Calculated properties

TiN(111), with a full layer of NH in the places of the next N, reaction N-H* + TiF4 → N-TiF3* + HF (first ligand exchange), 0.93 nm² cell / r2SCAN+rVV10 (remark: the saddle covers only a later part of the step) / Bader charge of the reacting Ti atom at the transition state: 2.30 e / Bader charge of the reacting F atom at the transition state: -0.77 e